Q: What does DFT (r2SCAN) give for interstitial H near the nitrided SiO2/4H-SiC(11-20) interface (2.1 Å into the amorphous SiO2 from interface 1, bonded to 1 N at charge +1, bonded to 1 Si at charge -1) (remark: one site in one model; one charge is only metastable; its rebonding leaves an atom further out short of a bond; its depth differs with its charge; the same calculation in HSE06 missed its lab check)?
A: The (+1/0) charge transition level above the VBM of 4H-SiC is 3.02 eV.